{"formula": "Ta2NbCo9", "sg": "P-3m1", "case": "+3% uniaxial strain along [11-20], other dimensions held", "xc": "r²SCAN", "density of states within about 0.4 eV of the Fermi level [states/eV per atom]": 0.880, "energy relative to the unstrained cell [meV/atom]": 14.33, "uniaxial stress, positive in tension [GPa]": 12.85}
{"formula": "Co9PtNi2", "sg": "P4/mmm, no. 123", "case": "under biaxial strain of +1.5% in the (001) plane", "xc": "PBEsol", "density of states within about 0.4 eV of the Fermi level [states/eV per atom]": 1.119, "spin polarisation near the Fermi level [%]": -64.39, "largest spin moment on one atom [μB]": 1.667, "energy relative to the unstrained cell [meV/atom]": 4.036, "mean in-plane stress, positive in tension [GPa]": 3.955}
{"formula": "MoSe2 (molybdenum diselenide)", "sg": "Pa-3, no. 205", "case": "under an applied pressure of 3 GPa", "xc": "PBEsol", "density of states within about 0.4 eV of the Fermi level [states/eV per atom]": 0.684, "spin polarisation near the Fermi level [%]": -10.03, "largest spin moment on one atom [μB]": 1.521}
{"formula": "La3Sn4", "sg": "Cmcm, no. 63", "case": "-2.25% strain along the [010] axis, no transverse cell relaxation", "xc": "PBE+D3(BJ)", "density of states within about 0.4 eV of the Fermi level [states/eV per atom]": 0.503}
{"formula": "HfTi7Si7Ge", "sg": "Pm, no. 6", "case": "under an applied pressure of 4.5 GPa", "xc": "MS2", "density of states within about 0.4 eV of the Fermi level [states/eV per atom]": 0.348}
{"formula": "Ta2NbC3", "sg": "Pmc21, no. 26", "xc": "LDA", "density of states within about 0.4 eV of the Fermi level [states/eV per atom]": 0.452}
{"formula": "KNi2In9", "sg": "P6/mmm", "case": "-1% biaxial strain in the (11-20) plane", "xc": "PBEsol", "density of states within about 0.4 eV of the Fermi level [states/eV per atom]": 0.348, "energy relative to the unstrained cell [meV/atom]": 1.471, "mean in-plane stress, positive in tension [GPa]": -0.889}
{"formula": "TaNb3Co8", "sg": "R3m", "xc": "PBEsol", "density of states within about 0.4 eV of the Fermi level [states/eV per atom]": 1.550, "spin polarisation near the Fermi level [%]": -6.01, "largest spin moment on one atom [μB]": 0.252}